{"compound": "La4PtSn", "space_group": "P21/m", "method": "r2SCAN meta-GGA", "plasma frequency ωp [eV]": 1.50, "Fermi velocity vF (rms) [×10⁵ m/s]": 1.78, "ρ·λ [×10⁻¹⁶ Ω m²]": 42.0, "lowest plasma frequency ωp [eV]": 1.32, "highest plasma frequency ωp in any direction [eV]": 1.60, "ρλ product along the best axis [×10⁻¹⁶ Ω m²]": 37.1}